rev-vdW-DF2//r2SCAN+rVV10 run on α-cristobalite SiO2(101) with 4.9 single silanols per nm², etch step (*CH2)SiF2(CH3) + HF(g) + H2O(g) → *CH3 + H2O(g) + SiF3(CH3)(g) (HF breaking the last Si-C back bond, with H2O as the proton's relay), 1.63 nm² cell (remark: not checked against measurements) finished: pre-reaction coadsorption energy of both molecules, negative when bound = -1.23 eV, energy change of reaction, separated reactants to products after desorption = -1.15 eV, energy of the adsorbed product state with respect to the separated reactants = -2.06 eV, desorption energy (E_des) of both product molecules = 0.90 eV
rev-vdW-DF2//r2SCAN+rVV10 run on (10-10) surface of AlN with one OH bonded to each outermost aluminum atom and one H to each outermost nitrogen atom, etch step *Al + *OH + HCl(g) + H2O(g) → *Al-Cl + H2O(g) + H2O(g) (HCl turning OH into H2O, with H2O as the proton's relay), lateral cell size: 0.93 nm² (remark: not checked against measurements; the surface is metastable, as it has a lower form) finished: ΔE_ads of the co-adsorbed reactant pair (negative if favorable) = -0.96 eV, ΣE(isolated products) − ΣE(isolated reactants) = -0.17 eV, energy change on forming the adsorbed products from the separated reactants = -1.10 eV, combined desorption energy of the two volatile products = 0.93 eV
rev-vdW-DF2//r2SCAN+rVV10 run on Si(111), with one OH on each top Si atom, etch step (*Si)3Si(OH) + HF(g) + HF(g) → (*Si)2SiF(OH) + *SiH + HF(g) (HF breaking the Si-Si back bond, with a second HF as the proton's relay), 1.15 nm² cell (remark: not checked against measurements) finished: ΔE_ads of the co-adsorbed reactant pair (negative if favorable) = -1.61 eV, ΣE(isolated products) − ΣE(isolated reactants) = -0.52 eV, ΔEr for the most favorable site identified (isolated reactants → isolated products) = -0.71 eV, energy change on forming the adsorbed products from the separated reactants = -0.98 eV
rev-vdW-DF2//r2SCAN+rVV10 run on dimerized Si0.5Ge0.5(100)-(2×1) with all dimer atoms singly capped by hydrogen, etch step (*Ge)(*Si)(*SiH)Ge(OH) + H2O(g) + H2O(g) → (*Ge)(*SiH)Ge(OH)2 + *SiH + H2O(g) (H2O breaking the Ge-Si back bond, with a second H2O as the proton's relay), bond cleavage at the Ge initially bound to O (1.81 Å), Si (2.40 Å), Si (2.48 Å) and Ge (2.45 Å), the broken bond being 2.40 Å long, 1.22 nm² cell (remark: not checked against measurements; one random arrangement of the alloy) finished: ΔE_ads of the co-adsorbed reactant pair (negative if favorable) = -0.91 eV, ΣE(isolated products) − ΣE(isolated reactants) = 0.29 eV, energy change on forming the adsorbed products from the separated reactants = -0.15 eV, desorption energy of the gas-phase product = 0.45 eV
rev-vdW-DF2//r2SCAN+rVV10 run on NH2/NH-terminated β-Si3N4(0001) (6.0 and 6.0 nm⁻², respectively), etch step (*N)2(*NH)SiF + HF(g) + iPrOH(g) → (*N)2SiF2···*NH2 + CH3(CH(CH3)(OH))(g) (HF adding across the Si-N back bond (to *NH), with iPrOH as the proton's relay), in-plane supercell area: 1.50 nm2 (remark: not checked against measurements) finished: pre-reaction coadsorption energy of both molecules, negative when bound = -1.29 eV, energy change of reaction, separated reactants to products after desorption = 0.18 eV, energy of the adsorbed product state with respect to the separated reactants = -0.47 eV, product desorption energy = 0.66 eV
r2SCAN+rVV10 run on GaN(0001) with three Cl for every four top Ga atoms, etch step *GaCl + *N + HF(g) + HF(g) → *GaCl-F + *N-H + HF(g), where F is shared with Ga and Ga (HF splitting its H-F bond over GaCl and N, with a second HF as the proton's relay), initial N site coordination: 4 Ga at 1.93/1.94/1.95/1.98 Å, A_cell = 1.05 nm² (remark: not checked against measurements; other bonds change too; the polar slab has an unscreened field) finished: pre-reaction coadsorption energy of both molecules, negative when bound = -1.20 eV, E_rxn at the best site found, isolated reactants to isolated products = 0.31 eV
rev-vdW-DF2//r2SCAN+rVV10 run on H-Ge(111) surface with each top Ge atom singly terminated, etch step (*Ge)3Ge(OH) + H2O(g) + NH3(g) → (*Ge)2Ge(OH)2 + *GeH + NH3(g) (H2O breaking the Ge-Ge back bond, with NH3 as the proton's relay), lateral cell size: 1.25 nm² (remark: not checked against measurements) finished: ΔE_ads of the co-adsorbed reactant pair (negative if favorable) = -0.87 eV, ΣE(isolated products) − ΣE(isolated reactants) = 0.75 eV, ΔEr for the most favorable site identified (isolated reactants → isolated products) = 0.68 eV, energy change on forming the adsorbed products from the separated reactants = 0.54 eV, desorption energy of the gas-phase product = 0.21 eV